Computed values

- HfS6TiZr, substitutional Cl impurity at the S site (ClS) (next to 2 Hf and 1 Zr) in a sheet, Cl doping level: 5.56%: TM (remark: doubtful) net spin magnetization integrated over the cell 0.010 μ_B, largest local spin magnetic moment μ_spin 0.077 μ_B
- Al3Ga5N8 (No. 160), substitutional Eu impurity at the Al site (EuAl) (site 2 of 3), Eu doping level: 11.1%: PBE0 net spin magnetization integrated over the cell 6 μ_B, largest local spin magnetic moment μ_spin 5.948 μ_B
- Ga2In6O8Pt (No. 225), substitutional Pb impurity at the In site (PbIn), 1 in every 12 substituted: DFT-PBEsol (remark: doubtful) net spin magnetization integrated over the cell 0.333 μ_B, largest local spin magnetic moment μ_spin 0.031 μ_B
- AsCa2I (No. 156), substitutional Sn impurity at the As site (SnAs), Sn doping level: 11.1%: DFT-PBEsol net spin magnetization integrated over the cell 0.998 μ_B, largest local spin magnetic moment μ_spin 0.254 μ_B
- delafossite AgInO2 (R-3m), Au substituting for In, 1 in 7: vdW-DF-cx net spin magnetization integrated over the cell 1.926 μ_B, largest local spin magnetic moment μ_spin 0.732 μ_B
- K6MnTe4 (P63mc), neutral Te vacancy (8-fold site), 44-atom cell: DFT (r2SCAN) net spin magnetization integrated over the cell 20 μ_B, largest local spin magnetic moment μ_spin 4.521 μ_B
- CaTl2O4 (Cmcm), neutral Tl vacancy, 42-atom cell: DFT (r2SCAN) (remark: doubtful) net spin magnetization integrated over the cell 2.999 μ_B, largest local spin magnetic moment μ_spin 0.781 μ_B
- C3PbSi2 (No. 156), neutral vacancy on the C sublattice (VC) (site 3 of 6), periodic cell with 36 atoms: DFT (r2SCAN) (remark: doubtful: the moment doesn't fit the electron count, so bands are partly filled on this k-mesh) net spin magnetization integrated over the cell 2.237 μ_B, largest local spin magnetic moment μ_spin 0.202 μ_B
- InMnVF6 (P312), neutral V interstitial, 27-atom cell: r2SCAN+rVV10 net spin magnetization integrated over the cell 26 μ_B, largest local spin magnetic moment μ_spin 4.362 μ_B
- CsLi2Sb (No. 59), neutral vacancy on the Sb sublattice (VSb), periodic cell with 32 atoms: r2SCAN+D3(BJ)-ATM net spin magnetization integrated over the cell 0.988 μ_B, largest local spin magnetic moment μ_spin 0.036 μ_B
- O6TaTi2 (No. 136), substitutional F impurity at the O site (FO) (site 1 of 2), 1 in every 24 substituted: HISS net spin magnetization integrated over the cell 5 μ_B, largest local spin magnetic moment μ_spin 0.752 μ_B
- MoCo2Al (Fm-3m), neutral Co-on-Mo antisite, 32-atom cell: DFT-PBEsol (remark: doubtful) net spin magnetization integrated over the cell 22.4 μ_B
- Hf2S4Se2Zr (No. 156), substitutional I impurity at the Se site (ISe) (next to 3 Hf), 1 in every 8 substituted: vdW-DF-cx (remark: doubtful) net spin magnetization integrated over the cell 0.005 μ_B, largest local spin magnetic moment μ_spin 0.001 μ_B
- Cu2Na3O6Sb (No. 12), substitutional Bi impurity at the Cu site (BiCu), 1 in every 6 substituted: DFT (r2SCAN) (remark: not the ground state) net spin magnetization integrated over the cell 4 μ_B, largest local spin magnetic moment μ_spin 0.633 μ_B
- AsCd4P2Rb (No. 166), neutral vacancy on the P sublattice (VP), periodic cell with 32 atoms: DFT (r2SCAN) (remark: doubtful) net spin magnetization integrated over the cell 0.335 μ_B, largest local spin magnetic moment μ_spin 0.020 μ_B
- zinc blende CdSe, substitutional C impurity at the Se site (CSe), 1 in every 16 substituted: hybrid DFT (HSE06) (remark: doubtful) net spin magnetization integrated over the cell 0.250 μ_B, largest local spin magnetic moment μ_spin 0.099 μ_B
- Al2O5Si (No. 58), substitutional Cu impurity at the Si site (CuSi), 1 in every 4 substituted: r2SCAN+D4 net spin magnetization integrated over the cell 3 μ_B, largest local spin magnetic moment μ_spin 1.119 μ_B
- rock salt OSr (No. 225), substitutional In impurity at the Sr site (InSr), 1 in every 16 substituted: hybrid DFT (HSE06) (remark: doubtful) net spin magnetization integrated over the cell 1 μ_B, largest local spin magnetic moment μ_spin 0.363 μ_B
- scheelite LaNbO4, substitutional Hf impurity at the Nb site (HfNb), 1 in every 8 substituted: OFR2 net spin magnetization integrated over the cell 1 μ_B, largest local spin magnetic moment μ_spin 0.098 μ_B
- rock salt MgSe, substitutional Ge impurity at the Se site (GeSe), 1 in every 27 substituted: DFT-PBEsol net spin magnetization integrated over the cell 2 μ_B, largest local spin magnetic moment μ_spin 0.693 μ_B
- Cd6Mg2S3Se5 (No. 8), substitutional Au impurity at the Mg site (AuMg) (site 1 of 2), 1 in every 4 substituted: DFT-PBEsol (remark: doubtful: the moment doesn't fit the electron count, so bands are partly filled on this k-mesh) net spin magnetization integrated over the cell 0.560 μ_B, largest local spin magnetic moment μ_spin 0.126 μ_B
- cubic perovskite Cl3MnTl (No. 221), substitutional I impurity at the Cl site (ICl), 1 in every 18 substituted: r2SCAN+rVV10 net spin magnetization integrated over the cell 0.000 μ_B, largest local spin magnetic moment μ_spin 4.513 μ_B
- Be2F8NaRb3 (No. 164), substitutional Li impurity at the Be site (LiBe), Li doping level: 25%: r2SCAN+rVV10 net spin magnetization integrated over the cell 1 μ_B, largest local spin magnetic moment μ_spin 0.244 μ_B
- RbScF2Cl2 (P4/mmm), neutral Cl vacancy, 24-atom cell: DFT (LDA) net spin magnetization integrated over the cell 1.001 μ_B, largest local spin magnetic moment μ_spin 0.308 μ_B